Calculated properties

At the r2SCAN level, the (101) surface of ZrO2 (P42/nmc) (14.7 Å film) shows an IP of 7.05 eV. According to r2SCAN, the (10-11) GeBi2S2Te2 surface (#166) (10.6 Å slab) has an IP of 4.75 eV. According to HSE06@PBE, a slab model of the (11-20) surface of ZnSiCS (~8 Å thick, indexed on the ordered crystal's axes, outermost S replaced by O) has an IP of 5.08 eV. According to PBE, the (11-20) K3CsCl4 surface (#166) (4.6 Å slab) has an IP of 5.94 eV. According to r²SCAN+D3(BJ), the (001) PbCl2-type ThS2 surface (4.3 Å slab) has an IP of 7.14 eV. At the r2SCAN level, the (11-20) Al2NP surface (#156) (5.2 Å slab) shows an IP of 5.57 eV. According to HSE06@PBE, a freestanding sheet of Bi2Te3 has an IP of 5.60 eV. According to PBE+D3(BJ), a freestanding sheet of Mo2SeS3 (#8) (2-layer-thick film) (remark: doubtful) has an IP of 5.31 eV. According to MS2, the (010) RbBSe3 surface (#14) (12.3 Å slab) has an IP of 4.00 eV. At the HSE06@PBE level, the (010) AlGa2InP4 surface (#8) (5.9 Å slab) shows an IP of 6.07 eV. At the r2SCAN level, the (010) GaInPAs surface (#8) (10.3 Å slab) shows an IP of 5.33 eV. According to HSE03, a slab model of the (001) surface of YN (≈7 Å thick, Y → Gd substitution at the outermost Y sites) has an IP of 2.90 eV. At the LAK level, a freestanding sheet of Bi2PbTe4 shows an IP of 5.53 eV. According to LDA, the (11-20) Al2PAs surface (#160) (5.9 Å slab) has an IP of 5.63 eV. At the optB88-vdW level, a freestanding sheet of Ge2SeTe (#26) (2-layer-thick film) (remark: doubtful: the cells may differ in a second way, such as a distortion that only some of them made, so their differences needn't come from the stated change) shows an IP of 4.36 eV. At the PBEsol level, the (11-20) Pb3S2Se surface (#164) (8.6 Å slab) shows an IP of 4.69 eV. According to PBE+D3, the (100) Zn4CdSSe4 surface (#44) (8.2 Å slab) has an IP of 5.89 eV. According to HSE06@PBE, the (010) surface of Al3PAsSb (Cm) (4.1 Å film) has an IP of 5.97 eV. According to r²SCAN+rVV10, the (11-20) In2SiS surface (#160) (6.4 Å slab) has an IP of 5.09 eV. At the PBE level, the (110) zinc-blende AlN surface (10.9 Å slab) shows an IP of 5.56 eV. In experiments on AlN (P63mc), the ionisation energy is 9.5 eV (air-exposed epitaxial film, unchanged after sputter and anneal, synchrotron ARUPS). According to revPBE+D3, the (11-20) Al5P4As surface (#160) (7.8 Å slab) has an IP of 5.40 eV. According to PBE0@PBE, the (110) SnSiO4 surface (#20) (5.1 Å slab) has an IP of 9.96 eV. At the PBEsol level, a freestanding sheet of Ga5InTe5Se (remark: doubtful) shows an IP of 5.29 eV. According to PBE, the (0001) face of quartz (SiO2) (#154) (9.2 Å slab) has an IP of 8.36 eV. As measured, SiO2 (amorphous) has an ionisation energy of 9.4 eV.